First-principles data

C12H12NO2P (P2_1) by r2SCAN+rVV10 → electron band mass 6.70 m₀